When an In atom (neighbours O at 2.06, 2.12, 2.15, 2.29, 2.31 and 2.45 Å; nearest metal Zn at 2.93 Å; 3.43 Å from the defect) at interstitial H (charge +1; as a hydroxyl; nearest metals Zn at 2.5 Å, Ga at 2.6 Å, In at 2.6 Å, Zn at 2.9 Å and In at 3.1 Å) in InGaZnO4 quenched into the amorphous state at 270 K ps⁻¹ is calculated with DFT-r2SCAN (remark: such values missed their lab check, which had only other elements; a learned potential made the glass), the ¹¹⁵In quadrupolar coupling constant C_Q is 307 MHz and the EFG asymmetry parameter η is 0.86.
We ran rev-vdW-DF2//r2SCAN+rVV10 on the reaction O-[C3H9Si]* + CoCp2 → O-Co(C5H5)* + [C3H9Si]C5H5 (CoCp2 = bis(cyclopentadienyl)cobalt) at a full inhibitor layer of (dimethylamino)trimethylsilane (bound by SiMe3(NMe2) + H* → SiC3H9* + C2H7N; 0.7 per nm²) on methylated amorphous SiO2 with 2.8 Si-CH3/nm² and 1.4 OH/nm² (model of SiOCH) (1.45 nm² cell) (remark: not checked against measurements; its electronic state is in doubt; one patch of a glass that a learned potential made; the slab may have a lower form) and found that its reaction energy between isolated reactants and isolated products is 2.41 eV.
When atomic O adsorbed on aminated monoclinic HfO2(001), with 3.8 bridging NH2 and 3.8 bridging OH per nm² (coverage 0.95 per nm²) is calculated with r2SCAN+rVV10 (remark: the surface is metastable, as it has a lower form; at best metastable, as a reacted form is lower in r2SCAN+rVV10; a bond of the surface opens), the deformation energy of the substrate is 1.03 eV, the adsorbate-surface interaction energy E_int at the adsorbed geometry is -4.12 eV, the nonlocal dispersion contribution to the adsorption energy is -0.07 eV, the ΔZPE of adsorption is 0.10 eV and the highest harmonic vibrational frequency of the adsorbate is 1053 cm^-1.